Computed values

We ran transition-state theory on rev-vdW-DF2//r²SCAN+rVV10 on the reaction F* + MoCl5 → Cl* + MoFCl4 on F-terminated TiN(111) (a full F monolayer on the sites of the next N layer) (0.93 nm² cell, gas at 10 Pa) (remark: this method missed its lab check on sticking probabilities; an approximate top, which may be no true saddle; with estimated vibrations) and found that its log10 of the net rate per site in s⁻¹, ignoring competing reactions (150 °C) is -10.0, its log10 of the net rate per site in s⁻¹, ignoring competing reactions (250 °C) is -8.4, its log10 of the net rate per site in s⁻¹, ignoring competing reactions (350 °C) is -7.2 and its log10 of the net rate per site in s⁻¹, ignoring competing reactions (450 °C) is -6.3. When the reaction O-H* + MoCl5 → O-MoCl4* + HCl at a full inhibitor layer of (dimethylamino)dimethyl(octyl)silane (bound by SiMe2(nOct)(NMe2) + H* → SiC10H23* + C2H7N; 2.8 per nm²) on a-SiO2 slab with 4.1 surface OH per nm² (1.45 nm² cell, gas at 10 Pa) is calculated with transition-state theory on optB88-vdW//r²SCAN+rVV10 (remark: not checked against measurements; a higher saddle may lie on the way; an unconfirmed saddle; one patch of a glass that a learned potential made; the separated products may be too high; the slab has a lower form; with estimated vibrations), the log10 of the net rate per site in s⁻¹, ignoring competing reactions (250 °C) is -24.5, the log10 of the net rate per site in s⁻¹, ignoring competing reactions (400 °C) is -19.2 and the log10 of the net rate per site in s⁻¹, ignoring competing reactions (550 °C) is -15.8.